BEEF-vdW gives Zn3AuMg4 (R-3m, rhombohedral) a D(E) averaged from about 0.2 eV below to about 0.2 eV above E_F of 0.299 states/eV per atom. LDA gives a (0001)-oriented film of Pd3Rh2 (approximately 11 Å thick, {111} in cubic notation) a D(E) averaged from about 0.2 eV below to about 0.2 eV above E_F of 2.303 states/eV per atom. GGA-PBEsol predicts that the (101) surface of Sr5AgZn4 (P4/mmm) (3.7 Å film) has a D(E) averaged from about 0.2 eV below to about 0.2 eV above E_F of 1.018 states/eV per atom. r²SCAN gives a MoVTaC2(11-20) slab (R3m, rhombohedral) (9.1 Å thick film) a D(E) averaged from about 0.2 eV below to about 0.2 eV above E_F of 0.622 states/eV per atom. r²SCAN gives a (110)-oriented film of CuCo2Ti3 (thickness ≈ 8 Å, Ir substituted for the outermost Co) a D(E) averaged from about 0.2 eV below to about 0.2 eV above E_F of 0.783 states/eV per atom, a spin polarization ratio near the Fermi energy of 20.49 % and a largest atomic spin magnetic moment of 1.479 μ_B. GGA-PBEsol gives GaZnPdRh (F-43m, cubic) a D(E) averaged from about 0.2 eV below to about 0.2 eV above E_F of 0.469 states/eV per atom and a mean carrier speed at the Fermi energy of 5.094 10⁵ m/s. r²SCAN gives the (001) surface of Ti5NbRu6 (Immm) (19.5 Å film) a D(E) averaged from about 0.2 eV below to about 0.2 eV above E_F of 0.489 states/eV per atom. rMS-RPBEl predicts that WNb (Cmmm, orthorhombic) has a D(E) averaged from about 0.2 eV below to about 0.2 eV above E_F of 0.631 states/eV per atom and a mean carrier speed at the Fermi energy of 7.439 10⁵ m/s.